1. NbGaGe (Fdd2, No. 43): phonons alone in r²SCAN, at 300 K electron MFP at 300 K from r²SCAN 9.0 nm
2. ordered ThSb0.5P0.5 (R-3m, No. 166): phonons alone in r²SCAN, at 300 K electron MFP at 300 K from r²SCAN 10.1 nm